Computed values

We ran r²SCAN+rVV10 on Hf₀.₅Zr₀.₅O₂, antipolar o-phase (Pbca), Si on 6.25% of cation sites, 1.56% of O sites vacant and uncompensated (zero pressure, one Hf₁₅Zr₁₅Si₂O₆₃ SQS) and found that its ECN(Si) is 4.6, its mean Si bond length is 1.760 Å, its ECN(Hf) is 6.8, its mean Hf bond length is 2.131 Å, its ECN(Zr) is 6.5 and its mean Zr bond length is 2.139 Å.

When the reaction Hf* + 4 F* + Si(CH3)3(OCH3)(g) → Hf vacancy + HfF3(OCH3)(g) + SiF(CH3)3(g) at a top Hf atom (originally bonded to 6 F; already out on the surface, 6.3 Å from its lattice site) on fluorinated monoclinic HfO2(-111), with 18.3 F per nm² (in a rebuilt form of the surface, 1.31 nm² cell) is calculated with HSE06-D3(BJ)//r²SCAN+rVV10 (remark: r2SCAN+rVV10 missed its lab check on which materials etch; the surface has many rebuilt forms, and lower ones may exist; the surface is metastable, as it has a lower form), the overall reaction energy, normalized per atom removed is 2.27 eV.

When a single Ni impurity atom in glassy SiO₂ with 1 OH group to 6 Si (defect charge 0, energetically preferred site of each cell, arithmetic mean over cells) is calculated with r²SCAN (remark: the glass is a bond-switching model), the electrons lost by Ni according to Bader charge analysis is 1.15 e and the M_tot is 2 μB.

When the inner-sphere complexation of [CeF₂(H₂O)₆]²⁺ with F⁻ in water to give [CeF₃(H₂O)₅]⁺ and H₂O is calculated with ωB97M-V/SMD//B3LYP-D4 with 12 explicit outer waters (remark: this method missed its lab check; the method's mean absolute error on like measurements is 2.5 log units), the log10 of the stability constant at 25 °C is 5.8 and the standard reaction free energy ΔG° at 25 °C is -33.1 kJ mol⁻¹.

We ran r²SCAN on an O atom (bonded to 2 Ga and 1 Zn; 3.54 Å from the defect) at an O vacancy holding one H (charge +1; as H on metal; the missing O was bonded to 2 In and 2 Zn; nearest metals Zn at 2.0 Å, In at 2.1 Å, In at 2.4 Å, Zn at 2.5 Å and Zn at 3.5 Å) in amorphous 2:1:3 indium-gallium-zinc oxide (remark: not checked against measurements; a learned potential made the glass; without the cell's charged background, about 0.2 eV higher per unit of positive charge; with the core hole its sign may differ) and found that its initial-state oxygen 1s core-electron binding energy minus its mean value in the film without defects is -0.22 eV and its initial-state chemical shift of the O 1s XPS binding energy from the same atom's defect-free value is 0.03 eV.

We ran LAK + Landauer transport on the (30-31)[1-210] symmetric tilt grain boundary in hcp Hf (remark: the same calculation in r2SCAN missed its lab check) and found that its RA product is 3.10 fΩ m², its average electron reflection coefficient is 61.0 % and its Landauer conductance per unit cross-sectional area is 0.1968 ×10¹⁵ S/m².

When an O vacancy near the interface of orthorhombic HfO2(100) on amorphous SiO2 (1.8 Å into the orthorhombic HfO2 from interface 1, total charge 0, reaction: the O vacancy + H2 → 2 H on its cations) is calculated with r²SCAN+rVV10 (remark: one path at one site in one model; an end point may not be fully relaxed; more than one step, with one saddle converged; not checked against measurements), the forward reaction barrier is 0.35 eV.

When the reaction O-SnMe(NMe2)2* + NH3 → O-SnMe(NH2)(NMe2)* + HNMe2 (co-reactant's ligand exchange; following O-H* + SnMe(NMe2)3 → O-SnMe(NMe2)2* + HNMe2; the grafted Sn is bonded to one O of the surface) on α-cristobalite SiO2(101) with 4.9 single silanols per nm² (1.63 nm² cell) is calculated with r²SCAN+rVV10 (remark: this method missed its lab check on barriers; a barrierless path may exist), the E_act (adsorbed reactants → TS) is 0.26 eV, the ΔE‡ relative to separated reactants is -0.38 eV, the back-reaction barrier from the surface-bound products is 0.65 eV and the overall E_a (max. rise from any state to a later state, incl. desorption) is 1.02 eV.

When the gas-phase reaction Hf(MeCp)2(CH3)2 + Si(OH)(NH2)3 → Hf(OSi(NH2)3)(MeCp)2(CH3) + CH4 (second reactant: a molecular model of a silanol on nitride; surface modeled: silicon nitride) is calculated with PW6B95-D3(BJ)//ωB97X-D3(BJ) (remark: not checked against measurements), the ΔH‡ (298 K, singlet path, vs. separated reactants) is 0.4 kJ mol⁻¹.

When an In atom (bonded to 5 O; 3.46 Å from the defect) at an O vacancy (charge +2; the missing O was bonded to 2 In and 2 Zn; nearest metals In at 2.0 Å, In at 2.2 Å, Zn at 2.6 Å, Zn at 2.9 Å and Zn at 3.1 Å) in amorphous 3:1:1 indium-gallium-zinc oxide is calculated with HSE06 on r²SCAN geometries (remark: such values missed their lab check, which had only other elements; a learned potential made the glass; includes a lasting rearrangement of the glass), the nuclear quadrupole interaction constant C_Q(¹¹⁵In) is 300 MHz.

When a nearest-neighbor N_O–Zn_Al pair in sapphire (aluminum oxide) (charge +1, spin 1/2, about C1 symmetry, nucleus: Al with 6 O at 1.83 to 1.99 Å, 2.87 Å from the atom with the most spin) is calculated with PBEsol on HSE06 geometries (remark: this charge is never the stable one), the ²⁷Al C_Q is 4.91 MHz and the N↑ − N↓ in the atom's Voronoi cell is 0.007 electrons.

We ran r²SCAN on HSE06 geometries on the Zn_Al defect in wurtzite aluminum nitride (P6₃mc, no. 186) (charge +1, spin 1, about Cs symmetry, nucleus: N with 3 Al at 1.86 to 1.91 Å and 1 Zn at 1.92 Å, 3.27 Å from the atom with the most spin, mean of 2 alike) (remark: in a test radical the isotropic part was over 25% off the all-electron value) and found that its isotropic hyperfine parameter A_iso of ¹⁴N is 4.26 MHz and its ¹⁴N anisotropic hyperfine constant b (A∥ = a + 2b) is 3.43 MHz.

When In on Zn's site next to interstitial H in zinc-blende ZnSe (F-43m) (charge 0, C3v symmetry) is calculated with RPBE at r²SCAN's lattice, the length of the H–In bond at the defect center in a supercell of 64 lattice sites with single-k-point sampling is 1.817 Å.

We ran HSE on a nearest-neighbor Nb_Hf–S_O pair in m-hafnia (charge -1, spin 1, on the O site with 3 Hf at a mean 2.08 Å, about C1 symmetry, nucleus: Nb with 6 O at 2.16 to 2.25 Å and 1 S at 2.34 Å, part of the defect and with the most spin) (remark: transition-metal guests' couplings missed their lab check; much of the isotropic part may be the PAW potential's error; the PAW potential put a test molecule's isotropic part far off; the orbital term is left out, and may be large) and found that its ⁹³Nb HFC principal value (smallest in magnitude) is -178 MHz, its intermediate-magnitude principal value of the ⁹³Nb hyperfine tensor is -249 MHz, its largest-magnitude ⁹³Nb A-tensor eigenvalue is -257 MHz and its core contribution to the ⁹³Nb Fermi contact term is -41.0 MHz.

We ran HSE on a C vacancy near the interface of SiO2 on 4H-SiC(11-20) (6.9 Å into the 4H-SiC from interface 1, at a site bonded to 4 Si, Fermi level at the VBM of 4H-SiC, against graphite) (remark: one site in one model; not checked against measurements) and found that its defect formation energy E_f for q = +2 is 1.59 eV, its defect formation energy E_f for q = +1 is 3.16 eV, its defect formation energy E_f for q = 0 is 4.78 eV, its defect formation energy E_f for q = -1 is 7.60 eV and its defect formation energy E_f for q = -2 is 10.27 eV.

We ran HSE06 on r²SCAN geometries on an O atom (bonded to 3 In and 1 Ga at 1.88 to 2.42 Å) in amorphous 5:1:3 indium-gallium-zinc oxide (pristine structure from quench run 5) (remark: such values missed their lab check; a learned potential made the glass) and found that its ¹⁷O C_Q is 3.01 MHz.